Within r²SCAN+rVV10, Li+Ga co-substituted ZnO in the zinc blende structure (cation site fractions: Li 25%, Ga 25%) (zero external stress, random alloy modelled by one Zn$_{24}$Li$_{12}$Ga$_{12}$O$_{48}$ SQS) is found to have a cell volume normalized per cation site of 22.44 Å^3.
Within r²SCAN+rVV10, HfO$_{2}$ + 6.25 at.% Sc + 3.12 at.% Mo (cation basis), orthorhombic Pbca, antipolar (zero external stress, random alloy modelled by one Hf$_{29}$Sc$_{2}$MoO$_{64}$ SQS) is found to have a cell volume normalized per cation site of 32.73 Å^3.
Within r²SCAN+rVV10, Li/Ti co-substituted wurtzite GaN with cation-site fractions of 8.33% Li and 16.7% Ti (zero external stress, random alloy modelled by one Ga$_{36}$Ti$_{8}$Li$_{4}$N$_{48}$ SQS) is found to have a cell volume normalized per cation site of 22.91 Å^3, an axial ratio of 1.606 and a mean wurtzite u value of 0.3795.
Within r²SCAN+rVV10, Li/Zr co-substituted wurtzite GaN with cation-site fractions of 8.33% Li and 16.7% Zr (zero external stress, random alloy modelled by one Ga$_{36}$Zr$_{8}$Li$_{4}$N$_{48}$ SQS) is found to have a cell volume normalized per cation site of 23.91 Å^3, an axial ratio of 1.586 and a mean wurtzite u value of 0.3833.
Within r²SCAN+rVV10, wurtzite Zn$_{0.67}$Mg$_{0.33}$O alloyed with Sr at 16.7% of the cation sites (zero external stress, random alloy modelled by one Zn$_{24}$Mg$_{16}$Sr$_{8}$O$_{48}$ SQS) is found to have a cell volume normalized per cation site of 25.67 Å^3, an axial ratio of 1.560 and a mean wurtzite u value of 0.3904.
Mg/Si co-substituted wurtzite GaN with cation-site fractions of 8.33% Mg and 8.33% Si ((0001) film, +2% biaxial strain, one Ga$_{40}$Mg$_{4}$Si$_{4}$N$_{48}$ SQS) was studied in r²SCAN+rVV10, where its cell volume normalized per cation site equals 23.11 Å^3, its axial ratio equals 1.579, its mean wurtzite u value equals 0.3820 and its mean in-plane stress (tensile positive) equals 8.0 GPa.
Within r²SCAN+rVV10, Na/Al co-substituted wurtzite ZnO with cation-site fractions of 8.33% Na and 8.33% Al (0 GPa, one Zn$_{40}$Na$_{4}$Al$_{4}$O$_{48}$ quasirandom supercell, spatially uniform +P to −P switching through P6_3/mmc) is found to have a V$_{TS}$ per cation of 22.59 Å^3, a c/a ratio at the saddle point of 1.329 and a computed band gap (at the transition state) of 1.4 eV.
Within r²SCAN+rVV10, cation–anion co-doped tetragonal Hf$_{0.5}$Zr$_{0.5}$O$_{2}$ (P42/nmc) with Y on 6.25% of cation sites and Cl on 3.12% of anion sites (zero external stress, random alloy modelled by one Hf$_{15}$Zr$_{15}$Y$_{2}$O$_{62}$Cl$_{2}$ SQS) (remark: the tetragonal cell is distorted, and is tetragonal only on average) is found to have a cell volume normalized per cation site of 34.61 Å^3.